DFT results

Calculations on a (1 0 0) slab of RuLiO3 in Pnma (10.3 Å film) with r2SCAN+D3(BJ)-ATM yield a surface energy of 1.25 J/m2.
With PBEsol, we obtain for a (1 0 1) slab of CaBaAsF in P4/nmm (8.4 Å film) (remark: doubtful: the cells may differ in a second way, such as a distortion that only some of them made, so their differences needn't come from the stated change) a surface energy of 0.43 J/m2.
Calculations on a (0 1 0) slab of Zn2MgO3 in Cc (9.6 Å film) with HSE06 yield a surface energy of 1.20 J/m2.
With r2SCAN, we obtain for a (1 0 0) slab of Cu2UGe2 in I4/mmm (4.0 Å film) a surface energy of 1.47 J/m2.
Calculations on a (1 1 0) slab of AlZr4 in I4/m (14.9 Å film) with HSE06 (remark: doubtful: it includes the strain energy of another functional's geometry) yield a surface energy of 2.10 J/m2.
Calculations on a (1 0 0) slab of Nb2S in C2/m (20.4 Å film) with SG4 (remark: doubtful: it includes the strain energy of another functional's geometry) yield a surface energy of 1.18 J/m2.
Calculations on the (100) surface of V3B2 in P4/mbm (5.7 Å film) with PBEsol yield a surface energy of 4.30 J/m2.
With PET-OMat-S (machine-learned potential), we obtain for a (10-10) slab of AlCu2Ca in R-3m (12.1 Å film) a surface energy of 1.19 J/m2.